Computed values

Within HSE06 on r2SCAN geometries, an O atom (bonded to 3 Ga; 3.01 Å from the defect) at interstitial H (charge -1; as H on metal; nearest metals Zn at 1.6 Å, In at 1.9 Å, Zn at 2.6 Å, Ga at 3.0 Å and In at 3.3 Å) in amorphous InGaZnO4 (a-InGaZnO4) (remark: such values missed their lab check; a learned potential made the glass; usually not the lowest form at this charge) is found to have a NQCC C_Q for ¹⁷O of 5.34 MHz.